Computed values

Compound, Space group, Case, Method, Remark, on-site IFC of Al (softest axis) [eV/Å²], Intermediate principal on-site spring constant k_mid of aluminum [eV/Å²], on-site force constant of Al along the stiffest direction [eV/Å²]
beta-Si3N4, "P6_3/m, #176", "aluminum-for-silicon substitution, neutral, 1 unpaired electron", hybrid DFT (HSE06), its small supercell probably lowers the symmetry, 17.8, 27.7, 31.2